Simulation summary

RPBE ΔSCF on r2SCAN+rVV10 geometries run on pristine copper (111) substrate, surface Cu atom (bonded to 9 Cu, and to Al of the adsorbate; level with the adsorbate-free surface's top heavy atom; one of 3 alike) beside the adsorbed product of the step AlMe2* → AlMe* + Me* (earlier: AlMe3 monomer dissociates at its bond to Me), coverage 1.14 per nm² (remark: its lab check passed, but had no case like this; the product may have lower forms) finished: BE(Cu 2p3/2) relative to the Fermi edge with single-line experimental calibration = 932.95 eV, Cu 2p3/2 relative binding energy (substrate line set to zero) = 0.14 eV